DFT results

When a C atom (in CF2; bonded to 2 F, and to O and Si of the surface) of reacted CF2 (turned into CHF2O (with OH from the slab, on Si)) on low-cristobalite SiO₂ (101) facet terminated by single silanols at 4.9/nm² (adsorption density 0.61 nm⁻²) is calculated with PBEsol ΔSCF on r²SCAN+rVV10 geometries (remark: its lab check passed, but had no case like this; other products may be lower), the C 1s BE (vs. E_vac of the adsorbate-free surface, one-point calibration to experiment) is 295.90 eV.